Formula, Space group, Functional, Result
monoclinic BaH₄I₂O₁₀·2H₂O, #15, DFT (r2SCAN), mean atomic volume 10.4 Å³ per atom
YbAc2Mg, Fm-3m, DFT (r2SCAN), volume-normalised absorption cross-section of a small spherical particle in water over 400–700 nm 13 μm²/μm³; volume-normalised absorption cross-section of a small spherical particle in water over 700–1350 nm 5.6 μm²/μm³
CaAu6Si2, P4/mmm, DFT (r2SCAN), mean atomic volume 18.4 Å³ per atom
rhombohedral CuAlP₂S₆, #146, r²SCAN+rVV10, shear modulus G 23.0 GPa; Young's modulus E 57.2 GPa; Poisson ratio (ν) 0.25; volumetric mass density 2.90 g/cc; bulk modulus under hydrostatic loading 27.7 GPa; A^U 7.0
Tm-123 (Ba₂TmCu₃O₇), -, DFT (r2SCAN), 11 component of the elastic stiffness tensor in Voigt notation 247 GPa; 12 component of the elastic stiffness tensor in Voigt notation 131 GPa; 13 component of the elastic stiffness tensor in Voigt notation 68.3 GPa; 22 component of the elastic stiffness tensor in Voigt notation 278 GPa; 23 component of the elastic stiffness tensor in Voigt notation 65.2 GPa; 33 component of the elastic stiffness tensor in Voigt notation 158 GPa
tetragonal TiRu₃Ga₂, #123, DFT (r2SCAN), Ti 3d orbital occupancy per atom 2.7; centre of gravity of the occupied Ti 3d states with respect to the Fermi energy -2.36 eV; Ru 4d orbital occupancy per atom 7.4; centre of gravity of the occupied Ru 4d states with respect to the Fermi energy -2.20 eV; Ga 4s orbital occupancy per atom 1.0; centre of gravity of the occupied Ga 4s states with respect to the Fermi energy -7.35 eV
rhombohedral PtAu₂Sn₃, #167, DFT (r2SCAN), resistivity–mean free path product along the worst axis 14.5 ×10⁻¹⁶ Ω m²
rhombohedral Li₂TaSbO₆, #146, hybrid DFT (HSE06), "calculated smallest direct band-gap energy Eg,dir 5.32 eV; calculated band gap with SOC 4.91 eV; calculated SOC-corrected minimum direct gap 5.32 eV"